Computed values

Formula; Symmetry; Case; Functional; Net magnetic moment [μB per atom]
nickel chloride (NiCl2); P63mc; sheet, 2 layers; hybrid DFT (HSE06); 0.67